First-principles data

- the reaction CH3CH(CH3)OH* → CH3C(CH3)OH* + H* on Ru(0001) precovered with 1.9 (EtCp) per nm², 1.59 nm² cell: r2SCAN+rVV10//rev-vdW-DF2 (remark: the same calculation in rev-vdW-DF2 missed its lab check on clean surfaces' barriers; the clean surface's cell may differ in width) ΔETS relative to the clean surface (gas-phase reference for both) 0.43 eV
- the reaction NH3* → NH2* + H* on Mo(110) precovered with 1.7 (CH3)3CN per nm², 1.75 nm² cell: optB88-vdW//rev-vdW-DF2 (remark: the same calculation in rev-vdW-DF2 missed its lab check on clean surfaces' barriers; the clean surface's cell may differ in width) ΔETS relative to the clean surface (gas-phase reference for both) 0.00 eV